Within DFT-r2SCAN, C15 ScAl2 in Fd-3m is found to have an ωp of 4.16 eV, a root-mean-square Fermi velocity of 4.58 ×10⁵ m/s and a ρ0λ product of 13.7 ×10⁻¹⁶ Ω m².
Ca2Zn2Ge3 in Cmcm was studied in DFT-r2SCAN, where its ωp equals 2.65 eV, its root-mean-square Fermi velocity equals 4.66 ×10⁵ m/s, its ρ0λ product equals 37.9 ×10⁻¹⁶ Ω m², its minimum plasma frequency equals 1.92 eV, its largest principal value of ωp equals 3.66 eV and its electrical resistivity times electron mean free path (ρ·λ) for transport along the best axis equals 22.6 ×10⁻¹⁶ Ω m².
Within DFT-r2SCAN, SnCuPtPd in F4̄3m is found to have an ωp of 7.60 eV, a root-mean-square Fermi velocity of 9.64 ×10⁵ m/s and a ρ0λ product of 8.24 ×10⁻¹⁶ Ω m².
Within DFT-r2SCAN, Na2Pd3Si in R-3m is found to have an ωp of 4.69 eV, a root-mean-square Fermi velocity of 6.17 ×10⁵ m/s, a ρ0λ product of 15.2 ×10⁻¹⁶ Ω m², a minimum plasma frequency of 4.02 eV, a largest principal value of ωp of 5.81 eV and an electrical resistivity times electron mean free path (ρ·λ) for transport along the best axis of 10.6 ×10⁻¹⁶ Ω m².